{"formula": "fivefold-coordinated site on the α-AlF3 (01-12) surface", "case": "reaction Al(hfac)* + 2 F* → Al vacancy + AlF2(hfac)(g) at a top Al atom (originally bonded to 5 F), 1.92 nm² cell", "xc": "RPBE//r²SCAN+rVV10", "remark": "not checked against measurements", "desorption energy of the etch product [eV]": 2.17}